Within transition-state theory on rev-vdW-DF2//r2SCAN+rVV10 (no better than guessing on published processes), the initial uptake of (cyclopentadienyl)trimethoxohafnium after the inhibitor bis(dimethylamino)dimethylsilane (100 Pa; a full layer wherever it stays) on bare Cu(111) versus amorphous SiO2 with 4.1 OH per nm² (precursor at 10 Pa) (remark: this method missed its lab check on sticking probabilities; first steps on ideal surfaces, not a film's selectivity; one patch of a glass that a learned potential made; the limits are for a further step that takes 1 s or no time; the slab has a lower form; this approach missed its lab check on selectivity; uptake on SiO2 is rough) is found to have a lower limit of log10 of the uptake rate on Cu(111) over that on SiO2 (150 °C) of 4.8, a lower limit of log10 of the uptake rate on Cu(111) over that on SiO2 (250 °C) of 2.2, a upper limit of log10 of the uptake rate on Cu(111) over that on SiO2 (150 °C) of 6.0 and a upper limit of log10 of the uptake rate on Cu(111) over that on SiO2 (250 °C) of 5.3.